We ran HSEsol on GaAl3N2As2 (Cm) (remark: doubtful) and found that its computed lowest direct bandgap is 0.692 eV.
When CsSrAs (P4/nmm) is calculated with HSEsol, the computed lowest direct bandgap is 1.698 eV.
We ran DD-RSH-CAM on Sc4N2O3 (C2/m, No. 12) and found that its computed lowest direct bandgap is 3.935 eV.
When Ga2AlP2Sb (P3m1, No. 156) (at 3 GPa) is calculated with HSEsol, the computed lowest direct bandgap is 0.593 eV.
We ran HISS on ordered ZnSe0.2Te0.8 (I-4m2, No. 119) and found that its computed lowest direct bandgap is 2.459 eV.
When LaTaO4 (Cmc21) (-1.5% biaxial strain in the (100) plane) is calculated with DD-RSH-CAM, the computed lowest direct bandgap is 6.124 eV.
When ordered Mg0.8Zn0.2O (I4/m, No. 87) (+1.5% biaxial (100) strain at constant perpendicular cell length) is calculated with vdW-DF3-opt2, the computed lowest direct bandgap is 3.702 eV.
We ran HSE06 on Sr2MgO2ClBr (I4mm, No. 107) and found that its computed lowest direct bandgap is 5.621 eV and its mh* (harmonic average over directions) is 1.556 mₑ.
We ran HSE06 on Ba2Nb2O7 (C2/m, No. 12) (at 16 GPa) and found that its computed lowest direct bandgap is 4.224 eV.
When silicon tetrafluoride (I-43m, No. 217) (at 2 GPa) is calculated with DD-r²SCANH, the computed lowest direct bandgap is 16.04 eV.
When CdIn2SiN4 (I-42m, No. 121) is calculated with GLLB-SC, the computed lowest direct bandgap is 1.657 eV.
We ran HSE06 on Pb2Sn2HgS5 (Cm, No. 8) ((010) biaxial strain, ε = +1.5%) and found that its computed lowest direct bandgap is 1.082 eV, its E_strained − E_unstrained is 3.099 meV/atom and its mean biaxial stress (tension positive) is 1.235 GPa.
When CsGeO6I (P312, No. 149) (lattice parameters set to RbGeO6I values) is calculated with MS0, the computed lowest direct bandgap is 3.304 eV.
We ran HSE06 on NaPdO6Br (P312, No. 149) and found that its computed lowest direct bandgap is 3.288 eV.
When Sc2S2Te (Immm, No. 71) is calculated with LDA, the computed lowest direct bandgap is 0.968 eV.
We ran mBJ on strontium tungstate (P2/c, No. 13) and found that its computed lowest direct bandgap is 4.508 eV.